DFT results

ZnBr2 in I-42d, (110) surface, 10.2 Å film
functional: HSE12
E_vac − E_CBM: 3.36 eV

monoclinic Sc2Ag2SnS6 in No. 12, neutral sulfur-on-silver antisite defect, 33-atom supercell, referenced to the pure elements
functional: r²SCAN
formation enthalpy: 1.80 eV

monoclinic V2O5 in No. 9, neutral hydrogen interstitial, 28-atom supercell
functional: HSE
calculated largest gap near EF: 1.767 eV
calculated HOMO-LUMO gap: 0.919 eV
total spin moment ms of the cell: 1 Bohr magnetons
maximum local spin moment: 0.656 Bohr magnetons
lab value: undoped V2O5 (Pmmn): band gap 2.3 eV

FeCo4Pt6Cu in Pmm2
functional: HISS
remark: doubtful: the cell isn't fully relaxed
cell volume per atom: 14.1 Å³/atom

tetragonal CaSn2S3 in No. 139
functional: rev-vdW-DF2
remark: doubtful: the gap is so narrow that the bands may be inverted
direction-averaged hole mass mh (harmonic mean): 0.084 mₑ

rhombohedral AgCuF6 in No. 148, zinc on the copper site, 1 out of 4
functional: r2SCAN+rVV10
calculated largest gap near EF: 0.333 eV
calculated HOMO-LUMO gap: 0.000 eV

orthorhombic SnSiGe2 in No. 38, neutral hydrogen interstitial, 32-atom supercell, referenced to the pure elements
functional: GGA-PBEsol
formation enthalpy: 1.03 eV

orthorhombic Rb2Cs2Au8As3P in No. 21
functional: HSE
absorption edge at α = 10 μm⁻¹: 1.886 eV
reflectivity at 589 nm: 45.11 %
Im(ñ) at 589 nm: 1.730
index of refraction n for 193 nm light: 1.437
Im(ñ) at 193 nm: 1.053

triclinic Au2SeCl2 in No. 2
functional: r2SCAN+D3(BJ)
ΔHf: -0.33 eV per atom

monoclinic Sr4PSe2 in No. 11, carbon on the phosphorus site, 1 out of 4
functional: BLYP
density of states N(E) averaged over approximately EF ± 0.4 eV: 0.363 states/eV per atom

tetragonal Sc8CoAu5Cu2 in No. 139
functional: N12
density of states N(E) averaged over approximately EF ± 0.4 eV: 0.866 states/eV per atom
spin polarization around the Fermi energy: -0.25 %

InGaN2, (100) surface slab, thickness ≈ 8 Å, indexed as {11-20} in the underlying hexagonal cell, Sc substituted for the outermost In
functional: HISS
E_vac − E_CBM: 2.51 eV